First-principles data

1. orthorhombic Ag2AuPS4 (space group Fmm2, No. 42): DFT-r2SCAN theoretical density 5.32 g/cm³
2. CuAlCOCl4 (space group P-1): r²SCAN+rVV10 size of the Al NMR quadrupolar coupling CQ 5.14 MHz, highest-frequency Al NQR line 1.53 MHz, EFG Vzz (C) -7.56 ×10²¹ V/m², C quadrupolar asymmetry parameter ηQ 0.00, EFG Vzz (O) -4.32 ×10²¹ V/m², O quadrupolar asymmetry parameter ηQ 0.09
3. C5H6CoO4 (space group P2/c): r²SCAN+rVV10 EFG Vzz (Co) 4.66 ×10²¹ V/m², Co quadrupolar asymmetry parameter ηQ 0.42, size of the Co NMR quadrupolar coupling CQ 47.3 MHz, highest-frequency Co NQR line 9.95 MHz
4. V5RhIr4 (space group P4/mmm): DFT-r2SCAN density of states at the Fermi energy 0.88 per eV per atom
5. Mo3Mn3B8 (space group Pmm2): DFT-r2SCAN average net Bader charge per Mo atom 0.96 e, average net Bader charge per Mn atom 0.73 e, average net Bader charge per B atom -0.63 e
6. Ta2Al5Ge5 (space group Cmcm): DFT-r2SCAN avg. Im ε_inter for λ from 800 to 2500 nm 34
7. orthorhombic Hf-Cu-Zn compound Hf2CuZn3 (space group Pmm2, No. 25): DFT-r2SCAN N_5d(EF) of Hf in states/(eV·Hf atom) 1.42, N_3d(EF) of Cu in states/(eV·Cu atom) 0.18, N_3d(EF) of Zn in states/(eV·Zn atom) 0.025
8. Sc5ZrIn4 (space group P4/mmm): DFT-r2SCAN avg. Im ε_inter for λ from 800 to 2500 nm 31
9. PdGe2 (space group Pnnm): DFT-r2SCAN interband contribution to ε2 at 3 eV 24, interband contribution to ε2 at 5 eV 8.0
10. rhombohedral CsPt4O8 (cesium platinum oxide) (space group R-3m, No. 166): DFT-r2SCAN computed E_gap with SO coupling 0.00 eV
11. orthorhombic La-Ni-Ga compound La3NiGa10 (space group Pmmm, No. 47): DFT-r2SCAN ΔHf -0.66 eV per atom
12. Ca3RhIn (space group Fmmm): DFT-r2SCAN elastic constant C11 81.0 GPa, elastic constant C12 25.6 GPa, elastic constant C13 26.2 GPa, elastic constant C22 62.1 GPa, elastic constant C23 22.4 GPa, elastic constant C33 70.3 GPa
13. triclinic Li2CeSnBr8 (lithium cerium tin bromide) (space group P-1, No. 2): r²SCAN+rVV10 average net Bader charge per Li atom 0.90 e, average net Bader charge per Ce atom 2.04 e, average net Bader charge per Sn atom 1.25 e, average net Bader charge per Br atom -0.64 e
14. tetragonal BiMnO4 (bismuth manganese oxide) (space group I41/a, No. 88): r²SCAN+U shifted to the HSE06 gap refractive index extrapolated to infinite wavelength 2.70, ε_inf 7.30, n at 589 nm 3.20, Δn(λ → ∞) 0.229, Δn(589 nm) 0.518, direct absorption edge (α = 1 μm⁻¹) 2.21 eV
15. monoclinic Rb2MnSeS2 (space group C2/m, No. 12): r²SCAN+rVV10 effective hole mass along a direction tilted 2° from the c axis 4.8 m_e, hole effective mass along b 20 m_e
16. CaRu2 (space group Cmcm): DFT-r2SCAN N_3d(EF) of Ca in states/(eV·Ca atom) 0.20, N_4d(EF) of Ru in states/(eV·Ru atom) 1.33
17. triclinic C19H13ClF2N2O2 (space group P-1, No. 2): r²SCAN+rVV10 E above hull 313 meV/atom, cohesive energy per atom 5.21 eV per atom, theoretical density 1.57 g/cm³
18. orthorhombic V-Cr-Ga compound V3Cr2Ga3 (space group Imm2, No. 44): DFT-r2SCAN density of states at the Fermi energy 0.43 per eV per atom
19. Rb7H5Se (space group Cmcm): r²SCAN+rVV10 average net Bader charge per Rb atom 0.77 e, average net Bader charge per H atom -0.77 e, average net Bader charge per Se atom -1.49 e
20. tetragonal Ca-Sc-Al compound CaSc4Al5 (space group P4/mmm, No. 123): DFT-r2SCAN volume 20.2 Å³ per atom
21. tetragonal Ti-Ta-Co compound Ti3TaCo2 (space group P4/mmm, No. 123): DFT-r2SCAN N_3d(EF) of Ti in states/(eV·Ti atom) 0.88, N_5d(EF) of Ta in states/(eV·Ta atom) 0.58, N_3d(EF) of Co in states/(eV·Co atom) 0.21
22. orthorhombic ZrMoGe (zirconium molybdenum germanide) (space group Pnma, No. 62): DFT-r2SCAN interband contribution to ε2 at 0.5 eV 73, interband contribution to ε2 at 0.75 eV 44, interband contribution to ε2 at 1 eV 33, interband contribution to ε2 at 1.25 eV 25, interband contribution to ε2 at 1.5 eV 22, interband contribution to ε2 at 2 eV 23
23. triclinic SmMn(SeO3)2Cl (space group P-1, No. 2): r²SCAN+U bulk modulus B0 49 GPa
24. Zr2Ni3Al (space group P63/mmc): DFT-r2SCAN Ni–Al nearest-neighbor distance 2.47 angstrom, Zr–Ni nearest-neighbor distance 2.81 angstrom